DFT results

monoclinic IrNi₂Mg₈ [C2/m] by r2SCAN meta-GGA -> NN Mg–Ni separation 2.62 Å, NN Mg–Ir separation 2.68 Å
AcAuSbH [P3m1] by HSE06 hybrid DFT -> theoretical energy band gap 0.38 eV
orthorhombic AuMnCs₂S₄ [Amm2] by r2SCAN+rVV10 shifted to the HSE06 gap -> a-axis refractive index at 589 nm 2.69, n_b(589 nm) 1.74, refractive index along the c axis at 589 nm 2.24
orthorhombic Zn₅Ag₇Sc [Imm2] by r2SCAN meta-GGA -> volume per atom 16.5 Å^3/atom
monoclinic InAg₂Mg₂ [C2/c] by r2SCAN meta-GGA -> ε_1 at 633 nm -13, imaginary part of the dielectric function at 633 nm 29
kagome-staircase V₂Ni₃O₈ by r2SCAN+U shifted to the HSE06 gap -> photon energy hν at the 1 per micron onset of direct absorption 4.01 eV, theoretical absorption onset relative to the band gap 0.11 eV, photon energy hν at the 10 per micron onset of direct absorption 4.28 eV, α_direct at λ = 589 nm 0.00 per μm, limiting efficiency of a 0.5-micrometre-thick solar cell based on the direct absorption spectrum 0.0 %
orthorhombic Ga₂BaTe₂S₂ [Cccm] by r2SCAN+rVV10 -> bulk modulus divided by modulus of rigidity 1.84, speed of longitudinal sound waves 3.37 km/s, transverse acoustic velocity 1.89 km/s, mean sound velocity v_m 2.11 km/s, Debye temperature 200 K, lower limit of lattice thermal conductivity 0.40 W m-1 K-1
orthorhombic VCoCs₂S₄ [Fddd] by r2SCAN+rVV10 -> electron effective mass m_e* along the a direction 8.2 m_0, m_e*[001] 45 m_0